DFT results

bare Rh(111) surface, surface Rh atom (bonded to 9 Rh, and to S of the adsorbate; 0.1 Å above the adsorbate-free surface's top heavy atom) beside reacted H2S (split into S (on Rh) and 2 × H (on Rh)), areal coverage of 1.01 per square nanometer | PBEsol ΔSCF on r2SCAN+rVV10 geometries (remark: other products may be lower) | Rh 3d5/2 binding energy (referenced to the Fermi level, calibrated to one measured line) 307.11 eV | Rh 3d5/2 chemical shift referenced to the substrate's own Rh 3d5/2 line -0.11 eV